DFT results

Q: What does HSE06 on r2SCAN+rVV10 geometries give for an α-In2Se3-type monolayer of In2Se3 (at -2% biaxial strain, relaxed from a polar start, fourfold metal below and sixfold above) (remark: not checked against measurements; another form is lower than the polar one)?
A: The vertical 2D polarization (up is positive) is -12.64 pC/m and the electrostatic potential jump across the slab, top minus bottom vacuum is -1.427 V.